- HBr adsorbed on clean Si(100)-p(2×2) with tilted dimers, 6.8 molecules nm⁻², surface unit cell of 1.18 nm²: r²SCAN+rVV10 (remark: a rebuilt layer, which a real surface needn't reach; from a provisional projection) average H–Si ICOHP of added H bonded to 1 Si -6.17 eV, mean ICOBI per H–Si bond, added H with 1 Si neighbours 0.91